Simulation summary

In-Ga-O in the amorphous phase (In:Ga at. ratio 1:1), O atom (neighbours Ga at 1.87 Å (which has 5 O), In at 2.09 Å (6 O), In at 2.19 Å (4 O), In at 2.40 Å (6 O); 3.54 Å from the defect) at an O vacancy (charge +1; the missing O was bonded to 2 In and 1 Ga; nearest metals In at 2.0 Å, In at 3.0 Å, Ga at 3.1 Å, Ga at 3.2 Å and Ga at 3.3 Å) by DFT-r2SCAN (remark: a learned potential made the glass; this form is never the stable one in HSE06) => local s spin magnetization inside the PAW sphere 0.008 electrons, α minus β p-electron population in the atom's PAW sphere 0.059 electrons
dried amorphous SiO2, with strained, exposed Si and 1.4 free OH per nm², surface Si atom (bonded to 3 O, and to F of the adsorbate; 1.2 Å below the adsorbate-free surface's top heavy atom) beside reacted HfF4 (split into F2Hf (on O) and 2 × F (on Si)), coverage 0.69 per nm² by r2SCAN on r2SCAN+rVV10 geometries (remark: one small patch, and a learned potential made the glass; the surface is metastable, as it has a lower form; other products may be lower) => ground-state Bader charge of Si 3.24 e, Bader charge of Si with the core hole (hole charge included) 3.52 e
HCHO adsorbed on Si0.5Ge0.5(100)-(2×1), with one H on each dimer atom, coverage 0.82 per nm², reacted: CH3O (with H from the surface, on Si) by ωB97M-V//r2SCAN+rVV10 (remark: not checked against measurements; one random arrangement of the alloy; other products may be lower) => reactive adsorption energy E_ads vs. gas-phase adsorbate (more negative = stronger binding) -2.06 eV
In4Sr [C2/m, monoclinic], relaxed using the r2SCAN functional, b the shortest axis and a the longest by r2SCAN + Boltzmann transport with a constant mean free path (remark: not checked against measurements) => transverse orbital magnetoresistance ratio averaged over three axes for field times mean free path of 100 T nm 4.5 %, transverse orbital magnetoresistance ratio averaged over three axes for field times mean free path of 1000 T nm 97 %, orbital contribution to the longitudinal magnetoresistance at Bλ = 100 T nm, averaged over x, y and z 2.2 %, orbital contribution to the longitudinal magnetoresistance at Bλ = 1000 T nm, averaged over x, y and z 38 %